Simulation summary

Q: What does r2SCAN give for CuV4S8 (space group F-43m)?
A: The theoretical density is 3.84 g/cm³, the energy above the lowest-energy combination of other phases is 6 meV/atom, the cohesive energy is 4.58 eV atom⁻¹ and the DOS at the Fermi level is 0.67 per eV per atom.

Task: estimate the HSE06 result for orthorhombic ordered Ga0.2Al0.8As0.6P0.4 (space group Cmc2_1).
Answer: magnetic moment 0.00 μB/atom